Within rev-vdW-DF2, the fragmentation of surface-bound SiCl₃N(C(CH₃)(NCH(CH₃)₂))(CH(CH₃)₂) into the adsorbates N,N'-diisopropylacetamidinate and SiCl₃ on the cobalt/silicon-terminated (110) face of CoSi₂ (iPr-amd: N,N'-diisopropylacetamidinate) (remark: this method missed its lab check; a lower, chelated state may have been missed; only an estimate, as no saddle converged) is found to have an intrinsic activation energy of the surface step, from the adsorbed reactant of 0.91 eV.